Calculated properties

A 2D sheet of O5PV (P4/nmm, tetragonal) (1L) was studied in optB86b-vdW, where its electron affinity equals 6.1 eV.

Within SevenNet-0 (machine-learned potential), a neutral V vacancy in YV2Al4 (I4/mmm) (28-atom cell, from the pure elements) is found to have an E_f of 1.3 eV.

Within GW (G0W0@r2SCAN), a H substitutional on O in scheelite-type O4VY (x_H = 12.5%) is found to have a calculated largest energy gap near the Fermi level of 2.357 eV and a calculated energy of the lowest unoccupied state relative to the highest occupied state of 2.357 eV. Experiment gives undoped O4VY (I41/amd) an optical gap of 4.0 eV (approximate absorption edge).

Within r2SCAN, the (0 1 0) face of HfSbTi2 (Cmcm, orthorhombic) (10.0 Å thick) is found to have an E_vac − EF of 3.2 eV.

Within PBEsol, the (1 0 0) face of Mo2Ta3W (Cmmm, orthorhombic) (9.2 Å thick) (remark: doubtful) is found to have an average DOS within approximately ±0.2 eV of the Fermi level of 0.881 states/eV per atom.

Ba2Nb4O15Pb2Sr (P3m1, trigonal) was studied in HSE06, where its calculated Eg equals 4.2 eV.

A (11-20)-oriented film of CN2O2Sm2 (around 10 angstroms thick, outermost samarium swapped out for yttrium) was studied in PBEsol, where its E_vac − EF equals 4.0 eV.

The (11-20) face of As3Ga5PSb (R3m, rhombohedral) (6.1 Å thick) was studied in r2SCAN, where its electron affinity equals 4.7 eV.